DFT results

HF/Ge(100) at a coverage of 4.7 HF per nm² (starting from the clean p(2×2) buckled-dimer surface), recoil ejection of H from the surface, single trajectory, H bonded to 1 surface Ge atom and 0.16 Å lower than the highest atom, given 3.387 eV of kinetic energy along the outward normal, 1.28 nm² supercell, T = 0 K by r2SCAN molecular dynamics => force pulling the H back (at 2.25 fs) 2.93 eV/Å, force pulling the H back (at 5.37 fs) 1.66 eV/Å, force pulling the H back (at 10.31 fs) 0.61 eV/Å, force pulling the H back (at 16.32 fs) 0.26 eV/Å
H/Mo(110) at a coverage of 10.7 atoms/nm², recoil ejection of H from the surface, single trajectory, topmost H bonded to 3 Mo atoms of the slab and given 3.305 eV of kinetic energy along the outward normal, 0.84 nm² supercell, T = 0 K by r2SCAN molecular dynamics => force pulling the H back (at 2.2 fs) 1.72 eV/Å, force pulling the H back (at 4.75 fs) 2.03 eV/Å, force pulling the H back (at 7.53 fs) 1.76 eV/Å, force pulling the H back (at 12.43 fs) 0.60 eV/Å, force pulling the H back (at 19.59 fs) 0.23 eV/Å